Computed values

## Li3Ir2In3 (R3m)
r2SCAN+rVV10 results
E_form: -0.37 eV/atom

## D03 triiron silicide
PBEsol results
average current spin polarisation with electron–phonon scattering alone: 11 %
abs(mean current spin polarization), e–ph scattering only: 11 %
largest phonon-limited transport spin polarisation along any direction: 11 %

## In4Se3 (Pnnm)
AMSET without the carriers' screening of phonons (r2SCAN's bands fitted to HSE06's, with spin-orbit coupling) results
μp at 600 K from AMSET: 39 cm²/(V s)
AMSET power factor S²σ at optimal hole doping at 600 K: 3.6 μW/(cm K²)
S (AMSET, p = 10¹⁹ cm⁻³, T = 600 K): 241 uV/K
p-type zT_max at 600 K for an assumed κ_lat: 0.20
hole drift mobility along the second-best axis at T = 600 K from AMSET: 23 cm²/(V s)
polar optical phonon scattering rate of holes in the pure crystal at 600 K: 134.6 per ps

## La6FeTl2 intermetallic (C2/m)
Meep, on r2SCAN+rVV10 results
dense-line contrast of the mask: 93.1 %
mask-induced best-focus difference between two pitches: 17.0 nm

## strontium zinc oxide (SrZn2O3) (Immm)
r2SCAN results
κL along the highest-κ direction at 300 K (r2SCAN, BTE): 5.00 W/m-K
lattice thermal conductivity enhancement on isotopic purification at 300 K (r2SCAN): 0.6 %

## barium zinc oxide (BaZn2O3) (Immm), (011) facet
r2SCAN results
E_vac − E_VBM: 3.28 eV

## scandium rhodium silicide (Sc3Rh5Si2) (P4/mbm)
r2SCAN results
E_form: -1.07 eV/atom

## LaAgAl6 intermetallic (P4/mmm)
r2SCAN results
volume: 20.3 A^3/atom

## neodymium bismuth oxide (Nd2BiO2) (I4/mmm)
r2SCAN results
E_form: -2.82 eV/atom

## Ca2Er3Te6 (C2/m)
r2SCAN results
electron-phonon resistivity at 300 K: 35.3 micro-ohm cm

## titanium tin oxide (TiSn2O6) (P-421m)
r2SCAN results
G-modulus: 103 GPa
elastic modulus (E): 266 GPa

## scandium nitride (Sc2N) (R-3m)
rev-vdW-DF2 results
net spin moment: 0.00 μ_B/atom